Calculated properties

PBE0@PBE gives MgO6Zn5 in P-4m2, tetragonal (uniaxially strained by +1.5% along [100]) a calculated E_g (direct) of 3.370 eV. HSEsol gives cubic BaZrO3 in Pm-3m (+0.75% shear strain between [001] and [110]) a calculated E_g (direct) of 4.832 eV. Measurements on unstrained BaZrO3 (cubic perovskite, Pm-3m) find a smallest direct gap of 5.3 eV (Γ-Γ).